Compound	System	Functional	Result
gaseous ScH(OMe)2	name: hydridodimethoxoscandium	ωB97X-D3(BJ)	Sc-H distance (center to ligand) 1.855 Å; Sc-O distance (center to ligand) 1.860 Å; H-Sc-O angle 118 degrees; O-Sc-O angle 124 degrees
gaseous ScHCl2⁺	doublet, rearranged, cation of: dichlorohydridoscandium	ωB97X-D3(BJ)	Sc-H distance 2.950 Å; shortest Sc-Cl distance 2.241 Å
gaseous ScH(OMe)2⁺	doublet, cation of: hydridodimethoxoscandium	ωB97X-D3(BJ)	Sc-H distance (center to ligand) 2.579 Å; Sc-O distance (center to ligand) 1.794 Å; smallest H-Sc-O angle 114 degrees; largest H-Sc-O angle 116 degrees; O-Sc-O angle 121 degrees
gas-phase ligand exchange ScCp3 + AlH3 → ScHCp2 + AlH2Cp	-	ωB97X-D3(BJ)	Sc-H distance (new bond in the first product) 1.82 Å; Sc-H Mayer bond order (new bond in the first product) 0.96; Hirshfeld charge on the Sc in the first product 0.40 e; Al-C distance (new bond in the second product) 2.23 Å; Al-C Mayer bond order (new bond in the second product) 1.88; Hirshfeld charge on the Al in the second product 0.40 e